BaPt2Si (Pnma); r2SCAN; spectral position of the reflectivity minimum 450 nm; reflectance at the local minimum of the reflection spectrum 37 %